Computed values

Mg3Mn3Se4Te2 in P3m1 ((0001) in-plane biaxial strain of +1%) was studied in DFT-HSE06 (remark: not the ground state), where its largest spin moment on one atom equals 4.621 μB, its energy relative to the unstrained cell equals 1.394 meV/atom and its mean in-plane stress, positive in tension equals 0.774 GPa.